{"formula": "IGZO (InGaZnO4)", "sg": "#10", "case": "complex of substitutional lithium on the zinc site and substitutional fluorine on the oxygen site, with its cations ordered, in its lowest form at each charge", "xc": "HSE", "remark": "the supercell may bias an open shell's anisotropy; not checked against measurements", "P_min (q = +1, E_F at VBM), lowest principal value of the elastic dipole tensor P_ij (P > 0 for expansion) [eV]": 1.7, "median eigenvalue of P_ij for q = +1 and E_F = E_v (positive = lattice expansion) [eV]": 1.8, "highest principal component of the elastic dipole tensor, P_max (charge state +1, Fermi level at the valence band maximum, positive for expansion of the host) [eV]": 2.8}
{"formula": "adsorbed Ni(CH3NC(CH3)NCH2) on Ni(111)", "xc": "optB88-vdW//rev-vdW-DF2", "remark": "the same calculation in rev-vdW-DF2 missed its lab check", "ΔE_form (ref. Ni(s), CH4(g), NH3(g), H2(g)) [eV]": 4.41}
{"formula": "zirconium trialuminide (Al3Zr)", "sg": "#139", "case": "oxygen atoms inserted at random interstitial positions, D023 structure, 12.0 per 100 lattice sites, atoms at rest, averaged over directions", "xc": "r2SCAN + Kubo-Greenwood on PBEsol geometries", "remark": "not checked against measurements", "residual resistivity ρ_0 [μΩ cm]": 203, "concentration-normalised residual resistivity of the defects [μΩ cm per % of sites]": 17}
{"formula": "β-Si3N4(0001) with 6.0 NH2 and 6.0 NH per nm²", "case": "etch step (*N)2(*NH)SiBr + H2O(g) → (*N)2SiBr(OH)···*NH2 (H2O adding across the Si-N back bond (to *NH)), 1.50 nm² cell", "xc": "r2SCAN+rVV10", "zero-point energy term ΔZPE in the reaction barrier from the adsorbed state [eV]": -0.09, "ΔZPE (separated reactants → TS) [eV]": 0.01, "zero-point energy correction to the adsorption energy prior to reaction [eV]": 0.1}
{"formula": "gas-phase dissociative electron attachment e⁻ + 1,4-C6H4F2 → C6H4F⁻ (SMILES Fc1cc[c]cc1) + F", "case": "parent molecule: 1,4-difluorobenzene", "xc": "r2SCAN-D4//ωB97X-D3(BJ)", "remark": "not checked against measurements", "thermodynamic energy threshold E_thr at 0 K [eV]": 4.23}
{"formula": "wurtzite Zn0.67Mg0.33O with 8.33% Sr on the cation sublattice", "case": "stress-free, one quasi-random Zn28Mg16Sr4O48 cell, single domain", "xc": "r²SCAN", "remark": "not checked against measurements", "stiffness coefficient C11 [GPa]": 180, "stiffness coefficient C12 [GPa]": 109, "stiffness coefficient C13 [GPa]": 96, "stiffness coefficient C33 [GPa]": 166, "stiffness coefficient C44 [GPa]": 39}
{"formula": "Al2O3(0001) (α phase, clean surface)", "case": "Cl atom (bonded to Al of the surface) of reacted Si2Cl6 (split into Cl5Si2 (on Al and O) and Cl (on Al)), coverage 0.73 per nm²", "xc": "HSE06 ΔSCF on r2SCAN+rVV10 geometries", "remark": "its lab check passed, but had no case like this; other products may be lower", "Cl 2p3/2 core-electron binding energy (CEBE) from the adsorbate-free substrate's vacuum level on a scale anchored to one measured line [eV]": 203.59}
{"formula": "cubic cadmium sulfide", "sg": "#216", "case": "tungsten interstitial", "xc": "r2SCAN with HSE06 band edges", "remark": "a lower state may be missing; a further charge may be stable", "highest stable charge state [e]": 4, "lowest stable charge state q [e]": 0.00}
{"formula": "additional rhenium atom in the amorphous Ta4N5 matrix", "case": "relaxed from the largest voids, mean over sites", "xc": "PBEsol on r2SCAN geometries", "remark": "the same calculation in r2SCAN missed its lab check; a learned potential made the glass; the glass settled further at some sites; other atoms move most in some hops; single hops understate the barrier to diffusion", "lowest single-hop migration barrier [eV]": 1.20, "saddle-point energy of the lowest-barrier hop relative to bulk Re [eV]": 2.66}
{"formula": "Hf(OMe)4 adsorbed on amorphous Si2N2O with 1.7 NH2, 3.4 OH and 3.4 NH per nm²", "case": "coverage 0.85 per nm², intact", "xc": "rev-vdW-DF2//r2SCAN+rVV10", "remark": "not checked against measurements; one small patch, and a learned potential made the glass; counts from the monomer, though the vapour can be largely dimers; the surface is metastable, as it has a lower form", "adsorption energy E_ads (negative = exothermic) [eV]": -1.34}
{"formula": "a-SiO2 with OH:Si = 1:6 (Si36O75H6 cell)", "case": "one CH4 molecule, at one cell's lowest site, centred 3.34 Å from the nearest atom of the undisturbed glass, closest contact H to H 2.57 Å", "xc": "rev-vdW-DF2 on r2SCAN+rVV10 geometries", "remark": "not checked against measurements; the glass is a bond-switching model", "solution energy (relative to the free gas, negative if bound) [eV]": -0.34}
{"formula": "the reaction SiClF* → SiF* + Cl* on Si-terminated NbSi2(10-12)", "xc": "rev-vdW-DF2", "remark": "this method missed its lab check", "activation barrier relative to the adsorbed reactant [eV]": 0.20}
{"formula": "Rh(CO)2 + Br channel of gas-phase RhBr(CO)2 dissociation", "xc": "r2SCAN-D4//ωB97X-D3(BJ)", "remark": "not checked against measurements", "bond dissociation energy (BDE) at 0 K [eV]": 3.34}
{"formula": "vacuum-separated Hf0.5Zr0.5O2 (010) slab containing 6 cation planes and constructed from the non-centrosymmetric orthorhombic structure (space group Pca2_1)", "case": "polar axis c, Hf and Zr in alternate planes, with 1 × (O replaced by 2 Cl) on each face per 27 Å² cell", "xc": "r2SCAN+rVV10", "remark": "not checked against measurements", "ratio of mid-film to bulk polar displacement along the bulk polar direction [%]": 104, "in-plane cation–anion polar displacement magnitude δ_∥ at the film center [Å]": 0.300, "out-of-plane polar displacement of cations relative to anions at the film centre (magnitude) [Å]": 0.000}
{"formula": "surface decomposition of CH3C(O)CHC(CH2)O* to CH3CCHC(CH2)O* + O* on the Al termination of θ-CuAl2(001)", "xc": "RPBE//rev-vdW-DF2", "remark": "not checked against measurements", "reaction energy relative to isolated adsorbed species, without coadsorbate interactions [eV]": -1.14}
{"formula": "gas-phase reaction CH3CH(OH)CH2NCH2 → CH3CH(CH2)OH + CH2N", "xc": "r2SCAN+rVV10//PBE0-D3(BJ)", "remark": "not checked against measurements", "reaction enthalpy at 298 K [kJ/mol]": 288.0}